With PBEsol, we obtain for a neutral Se-on-S antisite (next to 1 Mg and 3 Zn) in MgZn3S2Se2 (R3m) (32-atom cell, from the pure elements) a ΔEf of 0.27 eV.
With HSE06, we obtain for a neutral Ar interstitial in Ba3Ga2Si2 (Immm) (35-atom cell, from the pure elements) (remark: doubtful: it includes the strain energy of another functional's geometry) a ΔEf of 2.37 eV.
Calculations on a neutral H self-interstitial in Ca₂AsH (Cmcm, no. 63) (32-atom host supercell, chemical potentials taken from the elemental phases) with LDA (remark: doubtful: it includes the strain energy of another functional's geometry) yield a ΔEf of 0.80 eV.
Calculations on a neutral Au self-interstitial in Pd₃Au₈ (C2/m, no. 12) (33-atom supercell, Au-rich conditions) with HSE06 (remark: doubtful: it includes the strain energy of another functional's geometry) yield a ΔEf of 4.07 eV.